Simulation summary

Q: What does DFT-PBEsol give for Sr<sub>5</sub>CaSnGeO<sub>2</sub> [Amm2]?
A: The average nearest-neighbor distance around Ca (CN = 2) is 2.367 Å.

Task: estimate the DFT-PBEsol result for NaLiBa<sub>2</sub>Ca<sub>4</sub>N<sub>2</sub> [Amm2].
Answer: average nearest-neighbor distance around Ca (CN = 2) 2.356 Å